[ωB97M-V/SMD//B3LYP-D4] Si–H bond scission by NH2O⁻(aq) in the SiGe model cluster Si(GeH3)3–H, with 3 extra explicit water molecules and 1 M etchant, via an associative route (remark: this method missed its lab check; the change with temperature is unreliable): Gibbs energy barrier at 80 °C (largest rise from the reactants or any minimum reached first) = 84.9 kJ/mol, log10 of the Eyring rate per bond in s⁻¹ (80 °C, 1 mol/L of etchant) = 0.3
[ωB97M-V/SMD//B3LYP-D4] aqueous cleavage of the Zn-O bond of Zn(OH)(H2O)2-OSn(OH)3 (a cluster model of an oxide of In, Ga, Zn or Sn, such as IGZO or ITO) by water, hydrolysis pathway, in pure water, 3 extra water molecules treated explicitly (remark: this method missed its lab check; the change with temperature is unreliable; the metal has fewer neighbors than in many solids, so may react far more easily than its film; the metal may hold too few waters; ωB97M-V's barriers on metals are below measured ones; forms with a further bridge, which can be much lower, were left out): Gibbs energy barrier at 80 °C (largest rise from the reactants or any minimum reached first) = 32.4 kJ/mol, log10 of the Eyring rate per bond in s⁻¹ (80 °C, in pure water) = 8.1, Gibbs energy barrier at 160 °C (largest rise from the reactants or any minimum reached first) = 32.2 kJ/mol, log10 of the Eyring rate per bond in s⁻¹ (160 °C, in pure water) = 9.1
[ωB97M-V/SMD//B3LYP-D4] cleavage of the Si–Ge bond by aqueous NH2O⁻ in the Si(GeH3)3-GeH3 cluster model of SiGe, with 3 extra explicit water molecules and 1 M etchant, via an associative route (remark: this method missed its lab check; the change with temperature is unreliable; ωB97M-V's barriers for Ge and SiGe are far above those from measured etch rates): Gibbs energy barrier at 80 °C (largest rise from the reactants or any minimum reached first) = 80.2 kJ/mol, log10 of the Eyring rate per bond in s⁻¹ (80 °C, 1 mol/L of etchant) = 1.0
[ωB97M-V/SMD//B3LYP-D4] the aqueous cleavage of the Si-H bond of Si(CH3)3-H (a cluster model of hydrogen-rich SiC or SiCO) by water, 3 further explicit waters, in pure water, direct path with no adduct (remark: this method missed its lab check; the change with temperature is unreliable): Gibbs energy barrier at 80 °C (largest rise from the reactants or any minimum reached first) = 170.8 kJ/mol, log10 of the Eyring rate per bond in s⁻¹ (80 °C, in pure water) = -12.4, Gibbs energy barrier at 160 °C (largest rise from the reactants or any minimum reached first) = 180.5 kJ/mol, log10 of the Eyring rate per bond in s⁻¹ (160 °C, in pure water) = -8.8
[ωB97M-V/SMD//B3LYP-D4] the aqueous cleavage of the Ga-O bond of Ga(OH)2(H2O)-OSi(OH)3 (a cluster model of a silicate of Ga) by H2O2 (keeping its O-O bond), 3 further explicit waters, etchant at 1 mol/L, a path on which the metal first binds the new group (remark: this method missed its lab check; the change with temperature is unreliable; the metal has fewer neighbors than in many solids, so may react far more easily than its film; the metal may hold too few waters; ωB97M-V's barriers on metals are below measured ones; forms with a further bridge, which can be much lower, were left out): Gibbs energy barrier at 80 °C (largest rise from the reactants or any minimum reached first) = 50.6 kJ/mol, log10 of the Eyring rate per bond in s⁻¹ (80 °C, 1 mol/L of etchant) = 5.4
[ωB97M-V/SMD//B3LYP-D4] scission by aqueous HF2⁻ of the Ge–N bond in a GeF3-NHGe(OH)3 cluster modeling the oxidized surface of germanium nitride, with 3 extra explicit water molecules and 1 M etchant, via an associative route (remark: this method missed its lab check; the change with temperature is unreliable): Gibbs energy barrier at 80 °C (largest rise from the reactants or any minimum reached first) = 47.6 kJ/mol, log10 of the Eyring rate per bond in s⁻¹ (80 °C, 1 mol/L of etchant) = 5.8
[ωB97M-V/SMD//B3LYP-D4] aqueous cleavage of the Ge-O bond of Ge(GeH3)3-OH (a cluster model of germanium) by OH⁻, with 3 extra explicit water molecules and 1 M etchant, via an associative route (remark: this method missed its lab check; the change with temperature is unreliable; rough, as its top isn't a saddle): Gibbs energy barrier at 80 °C (largest rise from the reactants or any minimum reached first) = 47.2 kJ/mol, log10 of the Eyring rate per bond in s⁻¹ (80 °C, 1 mol/L of etchant) = 5.9
[ωB97M-V/SMD//B3LYP-D4] the aqueous cleavage of the Si-N bond of Si(NH2)F2-N(SiH3)2 (a cluster model of silicon nitride) by H2PO4⁻, 3 further explicit waters, etchant at 1 mol/L, associative path (remark: this method missed its lab check; the change with temperature is unreliable; rough, as its top isn't a saddle; ωB97M-V's Si-N barriers are far below those from measured etch rates): Gibbs energy barrier at 80 °C (largest rise from the reactants or any minimum reached first) = 40.6 kJ/mol, log10 of the Eyring rate per bond in s⁻¹ (80 °C, 1 mol/L of etchant) = 6.9, Gibbs energy barrier at 160 °C (largest rise from the reactants or any minimum reached first) = 56.0 kJ/mol, log10 of the Eyring rate per bond in s⁻¹ (160 °C, 1 mol/L of etchant) = 6.2
[ωB97M-V/SMD//B3LYP-D4] H2PO4⁻-mediated Si–N bond breaking in the Si(OH)3-NHSi(OH)3 cluster model of silicon nitride in water, with 3 extra explicit water molecules and 1 M etchant, via an associative route (remark: this method missed its lab check; the change with temperature is unreliable; ωB97M-V's Si-N barriers are far below those from measured etch rates): Gibbs energy barrier at 80 °C (largest rise from the reactants or any minimum reached first) = 61.3 kJ/mol, log10 of the Eyring rate per bond in s⁻¹ (80 °C, 1 mol/L of etchant) = 3.8, Gibbs energy barrier at 160 °C (largest rise from the reactants or any minimum reached first) = 80.3 kJ/mol, log10 of the Eyring rate per bond in s⁻¹ (160 °C, 1 mol/L of etchant) = 3.3
[ωB97M-V/SMD//B3LYP-D4] HF/H3O⁺ attack on the Si-N bond of Si(NH2)2-NH in the cyclic Si3N4 model cluster Si(NH2)2NH(SiH2NH) in aqueous solution, extra explicit H2O: 3, etchant: 1 mol/L, preassociated, mechanism: associative (remark: this method missed its lab check; the change with temperature is unreliable; ωB97M-V's Si-N barriers are far below those from measured etch rates): Gibbs energy barrier at 80 °C (largest rise from the reactants or any minimum reached first, even off the path) = 15.9 kJ/mol
[ωB97M-V/SMD//B3LYP-D4] acid hydrolysis of the Si–N bond of SiF2-NH in the SiF2NH(SiH2NH) ring (silicon nitride cluster model) with H3O⁺ in aqueous solution, adduct-free direct pathway, 1 M etchant, 3 added explicit waters (remark: this method missed its lab check; the change with temperature is unreliable; rough, as its top isn't a saddle; ωB97M-V's Si-N barriers are far below those from measured etch rates): Gibbs energy barrier at 80 °C (largest rise from the reactants or any minimum reached first) = 49.5 kJ/mol, log10 of the Eyring rate per bond in s⁻¹ (80 °C, 1 mol/L of etchant) = 5.5, Gibbs energy barrier at 160 °C (largest rise from the reactants or any minimum reached first) = 62.7 kJ/mol, log10 of the Eyring rate per bond in s⁻¹ (160 °C, 1 mol/L of etchant) = 5.4
[ωB97M-V/SMD//B3LYP-D4] the aqueous cleavage of the Si-O bond of SiF3-OSi(OH)3 (a cluster model of SiO2) by acid hydrolysis with H3O⁺, no further explicit waters, etchant at 1 mol/L, associative path (remark: this method missed its lab check; the change with temperature is unreliable; with so few waters the barrier may be far off): Gibbs energy barrier at 80 °C (largest rise from the reactants or any minimum reached first) = 116.8 kJ/mol, log10 of the Eyring rate per bond in s⁻¹ (80 °C, 1 mol/L of etchant) = -4.4, Gibbs energy barrier at 160 °C (largest rise from the reactants or any minimum reached first) = 126.8 kJ/mol, log10 of the Eyring rate per bond in s⁻¹ (160 °C, 1 mol/L of etchant) = -2.3
[ωB97M-V/SMD//B3LYP-D4] oxidation of the Si–Ge bond in the SiGe cluster model Si(GeH3)(OH)2-GeH3 by H2O2 in aqueous solution, microsolvated by 6 additional H2O, c(etchant) = 1 mol/L, oxidation in multiple steps (remark: this method missed its lab check; the change with temperature is unreliable; ωB97M-V's barriers for Ge and SiGe are far above those from measured etch rates): Gibbs energy barrier at 80 °C (largest rise from the reactants or any minimum reached first) = 93.3 kJ/mol, log10 of the Eyring rate per bond in s⁻¹ (80 °C, 1 mol/L of etchant) = -0.9
[ωB97M-V/SMD//B3LYP-D4] aqueous-phase F⁻ attack that cleaves the Si–N bond of the SiN_x model cluster Si(OH)3-NHSiH3, with 2 extra explicit water molecules and 1 M etchant, via an associative route (remark: this method missed its lab check; the change with temperature is unreliable; ωB97M-V's Si-N barriers are far below those from measured etch rates): Gibbs energy barrier at 80 °C (largest rise from the reactants or any minimum reached first) = 61.2 kJ/mol, log10 of the Eyring rate per bond in s⁻¹ (80 °C, 1 mol/L of etchant) = 3.8
[ωB97M-V/SMD//B3LYP-D4] the aqueous cleavage of the Si-Br bond of Si(SiH3)3-Br (a cluster model of silicon after a halogen's etch) by HF2⁻, 3 further explicit waters, etchant at 1 mol/L, associative path (remark: this method missed its lab check; the change with temperature is unreliable; rough, as its top isn't a saddle): Gibbs energy barrier at 80 °C (largest rise from the reactants or any minimum reached first) = 25.8 kJ/mol, log10 of the Eyring rate per bond in s⁻¹ (80 °C, 1 mol/L of etchant) = 9.0
[ωB97M-V/SMD//B3LYP-D4] the aqueous oxidation of the Ge-H bond of GeH2(GeH3)-H (a cluster model of germanium) by H2O2 with F⁻, 3 further explicit waters, etchant at 1 mol/L, its parts already together, one-step oxidation (remark: this method missed its lab check; the change with temperature is unreliable; B3LYP-D4 and ωB97M-V disagree, so the saddle may be misplaced; probably too high, as this functional overestimates saddles with a long O-O bond; ωB97M-V's barriers for Ge and SiGe are far above those from measured etch rates): Gibbs energy barrier at 80 °C (largest rise from the reactants or any minimum reached first) = 175.8 kJ/mol, log10 of the Eyring rate per bond in s⁻¹ (80 °C, 1 mol/L of preassociated etchant) = -13.1